First-principles data

[r²SCAN+rVV10] adsorbed Ru monomer on Ag(111) stretched biaxially by 1.5%: nearest-neighbour distance to Ag at the preferred adsorption site = 2.68 Å, z_ad − z_top(clean) at the lowest-energy site = 1.98 Å, q_Bader at the most stable adsorption site = 0.16 e, Hirshfeld spin moment (absolute value) of the adsorbed atom at its global-minimum adsorption site = 2.89 μ_B, energy in the hcp hollow less that in the fcc hollow = 0.016 eV